DFT results

Q: What does ωB97X-D3(BJ) give for gaseous Nb(NtBu)(OH)2⁻ (singlet, anion of: (tert-butylimido)dihydroxoniobium)?
A: The Hirshfeld charge on the Nb atom is 0.24 e, the Hirshfeld charge on the tert-butylimido ligand is -0.60 e and the Hirshfeld charge on each hydroxo ligand is -0.32 e.

Task: estimate the ωB97X-D3(BJ) result for gaseous NbF4(NHMe)⁻ (doublet, anion of: tetrafluoro(methylamido)niobium).
Answer: Hirshfeld charge on the Nb atom 0.75 e, least positive Hirshfeld charge on one F atom -0.40 e, most positive Hirshfeld charge on one F atom -0.34 e, Hirshfeld charge on the methylamido ligand -0.28 e, Hirshfeld spin population on the Nb atom 0.82 and lowest Hirshfeld spin population on one F atom 0.01

Q: What does ωB97X-D3(BJ) give for gaseous NbF5(C2H4)⁺ (doublet, in loosely held pieces, cation of: (ethylene)pentafluoroniobium) (remark: DFT may falsely share the charge between the ion's pieces)?
A: The Hirshfeld charge on the Nb atom is 1.23 e, the least positive Hirshfeld charge on one F atom is -0.20 e, the most positive Hirshfeld charge on one F atom is -0.18 e, the Hirshfeld spin population on the Nb atom is 0.01, the lowest Hirshfeld spin population on one F atom is 0.00 and the highest Hirshfeld spin population on one F atom is 0.09.

Q: What does ωB97X-D3(BJ) give for gaseous NbCl⁻ (sextet, anion of: niobium monochloride) (remark: a ground state's spin is unsure)?
A: The Hirshfeld charge on the Nb atom is -0.52 e, the Hirshfeld charge on the Cl atom is -0.48 e, the Hirshfeld spin population on the Nb atom is 4.89 and the Hirshfeld spin population on the Cl atom is 0.11.

Q: What does ωB97X-D3(BJ) give for gaseous NbOF (name: fluorooxoniobium)?
A: The Hirshfeld charge on the Nb atom is 0.72 e, the Hirshfeld charge on the O atom is -0.41 e, the Hirshfeld charge on the F atom is -0.31 e, the Hirshfeld spin population on the Nb atom is 1.97, the Hirshfeld spin population on the O atom is -0.01 and the Hirshfeld spin population on the F atom is 0.04.

Task: estimate the ωB97X-D3(BJ) result for gaseous NbOF2⁻ (singlet, anion of: difluorooxoniobium).
Answer: Hirshfeld charge on the Nb atom 0.26 e, Hirshfeld charge on the O atom -0.54 e and Hirshfeld charge on each F atom -0.36 e

Task: estimate the ωB97X-D3(BJ) result for gaseous Nb(NtBu)F3⁺ (doublet, cation of: (tert-butylimido)trifluoroniobium).
Answer: Hirshfeld charge on the Nb atom 1.22 e, Hirshfeld charge on the tert-butylimido ligand 0.32 e, least positive Hirshfeld charge on one F atom -0.19 e, most positive Hirshfeld charge on one F atom -0.17 e, Hirshfeld spin population on the Nb atom 0.12 and Hirshfeld spin population on the tert-butylimido ligand 0.84

Q: What does ωB97X-D3(BJ) give for gaseous NbFCl⁺ (triplet, cation of: chlorofluoroniobium)?
A: The Hirshfeld charge on the Nb atom is 1.20 e, the Hirshfeld charge on the F atom is -0.16 e, the Hirshfeld charge on the Cl atom is -0.04 e, the Hirshfeld spin population on the Nb atom is 1.97, the Hirshfeld spin population on the F atom is 0.01 and the Hirshfeld spin population on the Cl atom is 0.03.

Task: estimate the ωB97X-D3(BJ) result for gaseous Nb(SiH3)Cl4 (name: tetrachloro(silyl)niobium).
Answer: Hirshfeld charge on the Nb atom 0.63 e, Hirshfeld charge on the silyl ligand -0.05 e, least positive Hirshfeld charge on one Cl atom -0.15 e and most positive Hirshfeld charge on one Cl atom -0.13 e

Q: What does ωB97X-D3(BJ) give for gaseous NbF2Cl⁻ (quartet, anion of: chlorodifluoroniobium) (remark: a ground state's spin is unsure)?
A: The Hirshfeld charge on the Nb atom is 0.25 e, the Hirshfeld charge on each F atom is -0.40 e, the Hirshfeld charge on the Cl atom is -0.45 e, the Hirshfeld spin population on the Nb atom is 2.75, the Hirshfeld spin population on each F atom is 0.07 and the Hirshfeld spin population on the Cl atom is 0.10.

Q: What does ωB97X-D3(BJ) give for gaseous Nb(NEt2)2⁺ (triplet, rearranged, cation of: bis(diethylamido)niobium)?
A: The Hirshfeld charge on the Nb atom is 0.69 e and the Hirshfeld spin population on the Nb atom is 1.84.

Task: estimate the ωB97X-D3(BJ) result for gaseous NbFCl (name: chlorofluoroniobium).
Answer: Hirshfeld charge on the Nb atom 0.54 e, Hirshfeld charge on the F atom -0.28 e, Hirshfeld charge on the Cl atom -0.25 e, Hirshfeld spin population on the Nb atom 2.94, Hirshfeld spin population on the F atom 0.02 and Hirshfeld spin population on the Cl atom 0.03

Q: What does ωB97X-D3(BJ) give for gaseous Nb(NtBu)Cl2⁺ (singlet, cation of: (tert-butylimido)dichloroniobium)?
A: The Hirshfeld charge on the Nb atom is 1.05 e, the Hirshfeld charge on the tert-butylimido ligand is 0.09 e and the Hirshfeld charge on each Cl atom is -0.07 e.

Q: What does ωB97X-D3(BJ) give for gaseous NbO2Cl⁻ (doublet, anion of: chlorodioxoniobium)?
A: The Hirshfeld charge on the Nb atom is 0.49 e, the Hirshfeld charge on each O atom is -0.55 e, the Hirshfeld charge on the Cl atom is -0.39 e, the Hirshfeld spin population on the Nb atom is 0.96, the Hirshfeld spin population on each O atom is 0.01 and the Hirshfeld spin population on the Cl atom is 0.02.

Q: What does ωB97X-D3(BJ) give for gaseous NbF3 (name: niobium trifluoride) (remark: a ground state's spin is unsure)?
A: The Hirshfeld charge on the Nb atom is 0.85 e, the least positive Hirshfeld charge on one F atom is -0.29 e, the most positive Hirshfeld charge on one F atom is -0.27 e, the Hirshfeld spin population on the Nb atom is 1.87, the lowest Hirshfeld spin population on one F atom is 0.01 and the highest Hirshfeld spin population on one F atom is 0.06.

Task: estimate the ωB97X-D3(BJ) result for gaseous NbCl2⁻ (triplet, anion of: niobium dichloride) (remark: a ground state's spin is unsure).
Answer: Hirshfeld charge on the Nb atom -0.23 e, Hirshfeld charge on each Cl atom -0.39 e, Hirshfeld spin population on the Nb atom 1.99 and Hirshfeld spin population on each Cl atom 0.01